With ωB97M-V//r2SCAN+rVV10, we obtain for the reaction O-HfCl3* + iPrOH → O-HfCl2(OiPr)* + HCl (co-reactant's ligand exchange; following O-H* + HfCl4 → O-HfCl3* + HCl; the grafted Hf is bonded to one O and one OH of the surface) on SiO2(101) surface (α-cristobalite) bearing 4.9 OH/nm² as single silanols (cell cross-section 1.63 nm² parallel to the surface) (remark: r2SCAN+rVV10 missed its lab check on barriers) an activation energy from the adsorbed state of 1.14 eV, an energy of the transition state above the separated reactants of -0.14 eV, an activation energy of the reverse reaction starting from the adsorbed products of 0.09 eV and an effective energy barrier including the desorption step (largest climb from any state to any later state) of 1.28 eV.

Calculations on the reaction Si2H6(g) → Si2H5* + H* (dissociative adsorption) at the two atoms of one dimer (bare Si and bare Si) on otherwise H-covered Si(001)-2×1 (2.36 nm² cell) with HSE06-D3(BJ)//r2SCAN+rVV10 with a ωB97M-V cluster correction (remark: r2SCAN+rVV10 missed its lab check on barriers) yield an activation energy from the adsorbed state of 0.27 eV, an energy of the transition state above the separated reactants of -0.30 eV, an activation energy of the reverse reaction of 2.32 eV and an overall reaction barrier, maximum energy rise from any state to a subsequent state of 0.27 eV.

With ωB97M-V//r2SCAN+rVV10, we obtain for the reaction O-H* + Ru(C6H6)(chd) → O-Ru(C6H6)(chd·H)* (Ru(C6H6)(chd) = (benzene)(1,3-cyclohexadiene)ruthenium) on amorphous Al2O3 surface with an OH density of 7.2 nm⁻² (cell footprint 1.11 nm²) (remark: r2SCAN+rVV10 missed its lab check on barriers; a lower path may exist; includes a surface proton's move; one patch of a glass that a learned potential made; other bonds change too; the slab has a lower form) an activation barrier from the adsorbed state of 0.86 eV.

Calculations on the ligand transfer O* + SOCl2 → O-SOCl* + Cl*, which hands Cl to a top Hf atom (originally bonded to 6 O) on clean m-HfO2(-111) (simulation cell with a 1.31 nm² cross-section parallel to the surface) with ωB97M-V//r2SCAN+rVV10 (remark: not checked against measurements; a higher saddle may lie on the way; the ligand ends on another atom; the saddle covers only a later part of the step) yield an activation energy from the adsorbed state of 0.11 eV, a ΔE_TS (relative to the separated reactants) of -1.15 eV and an overall activation energy, taken as the largest climb from any state to a later one of 0.11 eV.

Calculations on the reaction H2(g) + Cl* → H* + HCl(g) (exchange with a surface group; the two bonds swap partners) at a surface Si atom on 4H-polytype SiC(11-20) otherwise covered by H (H on an adjacent C, 1.07 nm² surface cell) with ωB97M-V//r2SCAN+rVV10 (remark: not checked against measurements) yield an activation energy from the adsorbed state of 2.43 eV, an energy of the transition state above the separated reactants of 2.36 eV and an activation energy of the reverse reaction starting from the adsorbed products of 1.54 eV.

With rev-vdW-DF2//r2SCAN+rVV10, we obtain for the reaction EtOH → OEt* + H* (by O-H scission, opening one of the surface's Si-N bonds; EtOH = ethanol) on NH2/NH-terminated amorphous Si3N4 (4.3 NH2/nm², 4.3 NH/nm²) (cell footprint 1.16 nm²) (remark: r2SCAN+rVV10 missed its lab check on barriers; its edge-sharing tetrahedra may be unusually reactive; one patch of a glass that a learned potential made; the slab has a lower form) an activation barrier from the adsorbed state of 1.23 eV and a saddle-point energy relative to the isolated reactants of 0.42 eV.

With r2SCAN+rVV10, we obtain for the reaction SiH3Cl(g) → SiH2Cl* + H* (dissociative adsorption) at the two atoms of one dimer (bare Ge and bare Ge) on clean Ge(001)-2x1 (cell cross-section 2.56 nm² parallel to the surface) (remark: this method missed its lab check on barriers) an activation energy from the adsorbed state of 0.41 eV, an energy of the transition state above the separated reactants of 0.04 eV, an activation energy of the reverse reaction of 1.68 eV and an overall reaction barrier, maximum energy rise from any state to a subsequent state of 0.41 eV.

Calculations on the reaction BH2* → BH* + H* (decomposition of an adsorbed fragment; the group's H moves to a surface Si atom that is three or more bonds from its site, and its B atom bonds to a surface Si atom that is two bonds from its site) at the two atoms of one dimer (Si-BH2 and Ge-H) on Si(001) 2×1 surface without co-adsorbates (cell cross-section 2.36 nm² parallel to the surface) with RPBE//r2SCAN+rVV10 (remark: r2SCAN+rVV10 missed its lab check on barriers; the starting surface may have a lower form) yield a barrier height of 1.12 eV and an activation energy of the reverse reaction of 1.92 eV.

Calculations on the reaction MeSH → CH3S* + H* (by C-H scission; MeSH = methanethiol) on pristine Ru(0001) (cell footprint 1.01 nm²) with r2SCAN+rVV10 (remark: this method missed its lab check on barriers) yield an activation barrier from the adsorbed state of 0.60 eV and a saddle-point energy relative to the isolated reactants of -1.20 eV.

Calculations on the reaction Si-O + HF → Si-F + H-O of one molecule with one Si-O bond in amorphous Al2SiO5 (at the bond with the lowest transition state found) with PBE0-D3(BJ) on r2SCAN+rVV10 geometries (remark: barely checked against measurements; a learned potential made the glass; probably about 0.2 eV too low, to judge by coupled cluster on molecules; the search is unsure in glasses with a metal; the molecule may have easier ways to react; the attacked bond doesn't fully break) yield an activation energy relative to the molecule's lowest-energy state next to the bond of 0.12 eV.

Calculations on the reaction RuCp2 → C10H9Ru* + H* (by C-H scission, on the surface's metal atoms; RuCp2 = bis(cyclopentadienyl)ruthenium) at a full inhibitor layer of 3-hexyne (bound by hexyne → C6H9* + ½ H2; 2.8 per nm²) on clean (100)-oriented TiN surface (cell footprint 1.78 nm²) with optB88-vdW//r2SCAN+rVV10 (remark: not checked against measurements; a higher saddle may lie on the way; an unconfirmed saddle; its electronic state is in doubt) yield an activation barrier from the adsorbed state of 2.98 eV.